Calculated properties

We ran DFT-HSE06 on calcium incorporated on the gallium sublattice in luzonite-type Ga0.75Al0.25As (ordered alloy) (remark: not checked against measurements) and found that its highest stable defect charge state is 0.00 e and its lower limit of the stable charge states is -1 e.